First-principles data

- a-GaZnO (Ga:Zn = 2:1), Ga atom (bonded to 4 O; 2.90 Å from the defect) at interstitial H (charge +1; as a hydroxyl; nearest metals Zn at 2.4 Å, Ga at 2.5 Å, Ga at 2.8 Å, Ga at 2.8 Å and Ga at 2.9 Å): r²SCAN (remark: such values missed their lab check; a learned potential made the glass; includes a lasting rearrangement of the glass) gallium-71 quadrupolar coupling C_Q 16.1 MHz, electric field gradient asymmetry parameter 0.87
- amorphous In-Ga oxide (In:Ga = 1:2), Ga atom (bonded to 5 O at 1.88 to 2.17 Å), defect-free, quenched sample 5: HSE06 on r2SCAN geometries (remark: such values missed their lab check; a learned potential made the glass) gallium-71 quadrupolar coupling C_Q 25.5 MHz
- amorphous indium gallium zinc oxide with an atomic ratio of In:Ga:Zn = 2:3:1, Ga atom (bonded to 4 O; to 5 O without the defect; 2.80 Å from the defect) at an O vacancy (charge 0; the missing O was bonded to 1 In and 2 Ga; nearest metals Ga at 1.6 Å, In at 1.7 Å, Ga at 2.8 Å, Ga at 3.2 Å and Ga at 3.6 Å): HSE06 on r2SCAN geometries (remark: such values missed their lab check; a learned potential made the glass; includes a lasting rearrangement of the glass) gallium-71 quadrupolar coupling C_Q -17.0 MHz
- a-InGaO (In:Ga = 2:1), Ga atom (bonded to 5 O; 2.62 Å from the defect) at interstitial H (charge -1; as H on metal; nearest metals In at 1.9 Å, In at 1.9 Å, Ga at 2.6 Å, In at 3.2 Å and Ga at 3.3 Å): r²SCAN (remark: such values missed their lab check; a learned potential made the glass; usually not the lowest form at this charge; includes a lasting rearrangement of the glass) gallium-71 quadrupolar coupling C_Q -19.1 MHz, electric field gradient asymmetry parameter 0.40
- a-InGaO (In:Ga = 1:5), Ga atom (bonded to 5 O; 3.38 Å from the defect) at interstitial H (charge -1; as a hydroxyl; nearest metals Ga at 2.4 Å, Ga at 2.5 Å, In at 2.6 Å, Ga at 3.0 Å and Ga at 3.1 Å): LAK on r2SCAN geometries (remark: such values missed their lab check; a learned potential made the glass; metals trap two of the electrons, and in HSE06 such forms are almost never as stable as charge +1) gallium-71 quadrupolar coupling C_Q -16.5 MHz
- a-GaZnO (Ga:Zn = 1:1), Ga atom (bonded to 5 O; 2.30 Å from the defect) at interstitial H (charge +1; as a hydroxyl; nearest metals Zn at 2.3 Å, Ga at 2.3 Å, Zn at 2.4 Å, Ga at 2.6 Å and Ga at 2.6 Å): HSE06 on r2SCAN geometries (remark: such values missed their lab check; a learned potential made the glass) gallium-71 quadrupolar coupling C_Q 13.1 MHz
- amorphous Ga2O3, Ga atom (bonded to 6 O; 3.82 Å from the defect) at an O vacancy holding one H (charge +1; as H on metal; the missing O was bonded to 3 Ga; nearest metals Ga at 1.7 Å, Ga at 1.9 Å, Ga at 2.8 Å, Ga at 2.9 Å and Ga at 3.2 Å): r²SCAN (remark: such values missed their lab check; a learned potential made the glass) gallium-71 quadrupolar coupling C_Q 21.0 MHz, electric field gradient asymmetry parameter 0.36
- a-GaZnO (Ga:Zn = 5:1), Ga atom (bonded to 4 O at 1.82 to 1.88 Å) (the higher in coupling of 2 such), melt-quench model no. 5, without defects: HSE06 on r2SCAN geometries (remark: such values missed their lab check; a learned potential made the glass) gallium-71 quadrupolar coupling C_Q 10.2 MHz
- amorphous Ga-Zn oxide (Ga:Zn = 1:5), Ga atom (bonded to 4 O; 3.45 Å from the defect) at an O vacancy (charge 0; the missing O was bonded to 2 Ga and 1 Zn; nearest metals Ga at 1.3 Å, Ga at 1.5 Å, Zn at 2.6 Å, Zn at 3.1 Å and Zn at 3.1 Å): HSE06 on r2SCAN geometries (remark: such values missed their lab check; a learned potential made the glass; the sign means little, as η is near 1) gallium-71 quadrupolar coupling C_Q -14.8 MHz
- amorphous indium gallium zinc oxide with an atomic ratio of In:Ga:Zn = 3:2:1, Ga atom (bonded to 5 O; 3.32 Å from the defect) at an O vacancy holding one H (charge -1; as H on metal; the missing O was bonded to 2 In and 1 Ga; nearest metals Ga at 1.7 Å, In at 1.8 Å, In at 2.2 Å, Ga at 3.1 Å and Ga at 3.4 Å): HSE06 on r2SCAN geometries (remark: such values missed their lab check; a learned potential made the glass; it may ionize in a larger cell; metals trap two of the electrons, and in HSE06 such forms are almost never as stable as charge +1) gallium-71 quadrupolar coupling C_Q 16.5 MHz
- a-InGaO (In:Ga = 3:1), Ga atom (bonded to 4 O at 1.82 to 1.89 Å) (the lower in coupling of 2 such), melt-quench model no. 6, without defects: r²SCAN (remark: such values missed their lab check; a learned potential made the glass) gallium-71 quadrupolar coupling C_Q 13.2 MHz, electric field gradient asymmetry parameter 0.83
- a-GaZnO (Ga:Zn = 1:2), Ga atom (neighbours O at 1.85, 1.86 and 1.93 Å; H at 1.57 Å; nearest metal Zn at 3.02 Å; 1.57 Å from the defect) at an O vacancy holding two H (charge 0; as two H on metals; the missing O was bonded to 1 Ga and 3 Zn; nearest metals Ga at 1.7 Å, Zn at 2.2 Å, Zn at 2.4 Å, Zn at 2.5 Å and Zn at 3.3 Å): r²SCAN (remark: such values missed their lab check; a learned potential made the glass; includes a lasting rearrangement of the glass) gallium-71 quadrupolar coupling C_Q 19.6 MHz, electric field gradient asymmetry parameter 0.83
- amorphous In-Ga-Zn oxide (In:Ga:Zn = 1:3:6), Ga atom (bonded to 4 O; 2.82 Å from the defect) at interstitial H (charge +1; as a hydroxyl; nearest metals Zn at 2.4 Å, Zn at 2.4 Å, Zn at 2.5 Å, In at 2.8 Å and Ga at 2.8 Å): LAK on r2SCAN geometries (remark: such values missed their lab check; a learned potential made the glass; includes a lasting rearrangement of the glass) gallium-71 quadrupolar coupling C_Q -9.8 MHz
- amorphous indium gallium zinc oxide with an atomic ratio of In:Ga:Zn = 1:4:1, Ga atom (bonded to 4 O; 3.77 Å from the defect) at an O vacancy with one H 2.6 Å away (charge -1; as H on metal; the missing O was bonded to 1 In and 2 Ga; the metals nearest to the vacant site are Ga at 1.4 Å, In at 1.9 Å, Ga at 2.1 Å, Zn at 3.1 Å and Ga at 3.4 Å): HSE06 on r2SCAN geometries (remark: such values missed their lab check; a learned potential made the glass; metals trap two of the electrons, and in HSE06 such forms are almost never as stable as charge +1; the sign means little, as η is near 1) gallium-71 quadrupolar coupling C_Q -19.8 MHz
- a-InGaO (In:Ga = 1:1), Ga atom (bonded to 4 O; 2.92 Å from the defect) at interstitial H (charge -1; as a hydroxyl; nearest metals Ga at 2.6 Å, In at 2.7 Å, In at 2.9 Å, In at 2.9 Å and Ga at 2.9 Å): LAK on r2SCAN geometries (remark: such values missed their lab check; a learned potential made the glass; metals trap two of the electrons, and in HSE06 such forms are almost never as stable as charge +1) gallium-71 quadrupolar coupling C_Q -34.3 MHz
- amorphous indium gallium zinc oxide with an atomic ratio of In:Ga:Zn = 3:1:2, Ga atom (bonded to 4 O; 3.58 Å from the defect) at an O vacancy with one H 2.0 Å away (charge -1; as H on metal; the missing O was bonded to 3 In; the metals nearest to the vacant site are In at 1.7 Å, In at 1.7 Å, In at 2.2 Å, Ga at 3.6 Å and Ga at 3.6 Å): LAK on r2SCAN geometries (remark: such values missed their lab check; a learned potential made the glass; metals trap two of the electrons, and in HSE06 such forms are almost never as stable as charge +1) gallium-71 quadrupolar coupling C_Q -9.5 MHz